initially clean anatase TiO2(001) after substitution of 7.0 O atoms per nm², each by 2 F, in-plane supercell area: 1.28 nm2 by r²SCAN+rVV10 (remark: the starting surface has a lower form) → highest occupied energy level in the top half of the slab with respect to vacuum -9.41 eV, E_LUMO − E_vac for the upper half of the slab -6.61 eV
rearranged form of fluorinated α-Al2O3(1-102), with terminal F and bridging F, after replacing 2.5 O per nm² by 2 F each, in-plane supercell area: 1.22 nm2 by HSE06//r²SCAN+rVV10 (remark: a rebuilt layer, which a real surface needn't reach) → highest occupied energy level in the top half of the slab with respect to vacuum -10.12 eV, E_LUMO − E_vac for the upper half of the slab -2.63 eV
OH-covered m-ZrO2(001) with 7.5 nm⁻² bridge-bonded OH, after one-for-one Br-for-OH exchange of 7.5 OH nm⁻², in-plane supercell area: 1.07 nm2 by HSE06//r²SCAN+rVV10 → highest occupied energy level in the top half of the slab with respect to vacuum -7.83 eV, E_LUMO − E_vac for the upper half of the slab -3.67 eV
bare GaAs(110) following bromine adsorption, 3.0 × 10¹⁴ cm⁻² Br added, in-plane supercell area: 1.35 nm2 by HSE06//r²SCAN+rVV10 (remark: a rebuilt layer, which a real surface needn't reach; r2SCAN+rVV10 missed its lab check on level shifts) → highest occupied energy level in the top half of the slab with respect to vacuum -6.15 eV, E_LUMO − E_vac for the upper half of the slab -4.35 eV
reconstructed SrO-terminated tetragonal SrTiO3(001) after hydroxylation, with bridging OH on two Sr and lattice OH, in which 5.0 OH per nm² have been replaced by F, in-plane supercell area: 1.21 nm2 by r²SCAN+rVV10 → highest occupied energy level in the top half of the slab with respect to vacuum -6.25 eV, E_LUMO − E_vac for the upper half of the slab -3.63 eV
GaN(10-10) with one NH2 on each top Ga and one H on each top N, after 4.1 NH2 per nm² are replaced by Cl, in-plane supercell area: 0.99 nm2 by HSE06//r²SCAN+rVV10 → highest occupied energy level in the top half of the slab with respect to vacuum -6.64 eV, E_LUMO − E_vac for the upper half of the slab -2.93 eV
initially bare (110) surface of rutile GeO2 after exchanging 3.7 oxygen atoms per square nanometer for 2 chlorine atoms apiece, in-plane supercell area: 1.07 nm2 by HSE06//r²SCAN+rVV10 (remark: sensitive to the slab's thickness) → highest occupied energy level in the top half of the slab with respect to vacuum -8.29 eV, E_LUMO − E_vac for the upper half of the slab -4.81 eV
Ge(111) with a full H monolayer, one per outermost Ge, plus 1.6 adsorbed O per nm², in-plane supercell area: 1.25 nm2 by HSE06//r²SCAN+rVV10 (remark: r2SCAN+rVV10 missed its lab check on level shifts) → highest occupied energy level in the top half of the slab with respect to vacuum -4.85 eV, E_LUMO − E_vac for the upper half of the slab -3.70 eV
diamond(100)-(2×1), with one H on each dimer atom, after adsorbing 1.0 O per nm², in-plane supercell area: 1.01 nm2 by HSE06//r²SCAN+rVV10 (remark: a rebuilt layer, which a real surface needn't reach; r2SCAN+rVV10 missed its lab check on level shifts) → highest occupied energy level in the top half of the slab with respect to vacuum -5.13 eV, E_LUMO − E_vac for the upper half of the slab -0.58 eV